Computed values

dimerized Si(100)-(2×1) with one terminal Si-H bond per dimer atom, etch step H2O2(g) → H2O (near the surface, with no covalent bond to it) + O (on the site's own Si and its neighbour Si), with the surface's Si-Si parted (the first reaction of H2O2 near the Si-O back bond of (*O)(*Si)(*SiH)SiH; O inserted in one of its back bonds), supercell cross-section 1.18 nm² | transition-state theory on r2SCAN+rVV10 (remark: this method missed its lab check on barriers; another bond may react more easily) | log10 of the rate of crossing the barrier in s⁻¹ (from the gas at 1 Torr, per free site, 25 °C): -0.4 | log10 of the rate of crossing the barrier in s⁻¹ (from the gas at 1 Torr, per free site, 250 °C): 0.8 | log10 of the rate of crossing the barrier in s⁻¹ (from the gas at 1 Torr, per free site, 600 °C): 1.7 | log10 of the rate constant of crossing the barrier in s⁻¹ (from the adsorbed state, 25 °C): 4.4 | log10 of the rate constant of crossing the barrier in s⁻¹ (from the adsorbed state, 250 °C): 7.9 | log10 of the rate constant of crossing the barrier in s⁻¹ (from the adsorbed state, 600 °C): 9.7
tetragonal Al3Ti in I4/mmm, No. 139, (100) surface, axes: 3.8 × 3.8 × 8.6 Å | r2SCAN+rVV10//rev-vdW-DF2 (remark: not checked against measurements) | surface energy: 2.1 J/m²